| crystal | symmetry | system | method | remark | result |
|---|---|---|---|---|---|
| aluminum nitride | - | Ge atom occupying an Al lattice site paired with a Mg atom occupying an Al lattice site, charge 0 | DFT-r2SCAN | - | Q_N (Bader, single atom at r = 1.1 Å from the defect centre) -2.10 e; Q_N (Bader, single atom at r = 2.4 Å from the defect centre) -2.15 e; Bader charge of one N atom 2.5 Å from the defect center (lower value of the 2 types at that distance) -2.38 e; Bader charge of one N atom 2.5 Å from the defect center (higher value of the 2 types at that distance) -2.15 e; Q_N (Bader, single atom at r = 2.6 Å from the defect centre) -2.39 e; Q_Al (Bader, single atom at r = 2.7 Å from the defect centre) 2.41 e |
| HOCl + Si(OH)2(SiH3)2 → HCl + Si(OH)2(SiH3)(OSiH3) (in water) | - | undissociated molecules at 1 mol/L in pure water, no explicit solvent | ωB97M-V/C-PCM//B3LYP-D4 | checked against only a few measurements | ΔG at 25 °C -466.6 kJ/mol |
| 4H-SiC | P63mc | S on C's site next to Ti on Si's site, 4H polytype, charge +1, spin 1/2, on the quasi-cubic site of C and the quasi-cubic site of Si, about Cs symmetry | PBEsol on HSE06 geometries | not fully relaxed | total spin population on the C atoms 0.17 electrons; total spin population on the S atoms 0.04 electrons; total spin population on the Si atoms 0.21 electrons; total spin population on the Ti atoms 0.57 electrons |
| hydroxylated monoclinic HfO2(001), with 7.6 bridging OH per nm² | - | reaction O-TaCl4* + H2O → O-TaCl3(OH)* + HCl (co-reactant's ligand exchange; following O-H* + TaCl5 → O-TaCl4* + HCl; the grafted Ta is bonded to two O of the surface), 1.06 nm² cell | rev-vdW-DF2//r2SCAN+rVV10 | r2SCAN+rVV10 missed its lab check on barriers; a higher saddle may lie on the way; other bonds change too; the barrier may be largely the molecule's release from another site; the path ends above the lowest product, and the step's own rise may be far lower | overall kinetic barrier (largest E_later − E_earlier over all pairs of states, counting desorption) 1.32 eV |